Simulation summary

| Formula | Space group | Case | Method | Remark | Result |
|---|---|---|---|---|---|
| AgLiCs₂Br₃Cl | No. 99 | - | DFT-PBEsol | - | onset of strong absorption (10 per μm) 3.892 eV; reflectance at 589 nm 10.68 %; refractive index at 589 nm 1.971; extinction coefficient at 589 nm 0.000; refractive index at 193 nm 2.386; extinction coefficient at 193 nm 0.950 |
| Zn₄MgSe₄Te | No. 8 | (010) surface, film 8.2 angstroms in thickness | mBEEF | doubtful: it includes the strain energy of another functional's geometry | surface energy 0.34 J/m2 |
| BiMg₄K₂Rb₂Sb₃ | No. 107 | - | DFT-HSE06 | doubtful: it includes the strain energy of another functional's geometry | energy of mixing from RbKMg2Bi2 and RbKMg2Sb2 in the P4mm structure 0.683 meV/atom |
| BiSn₂InCu₄ | No. 25 | - | DFT-HSE06 | - | formation energy 0.01 eV/atom |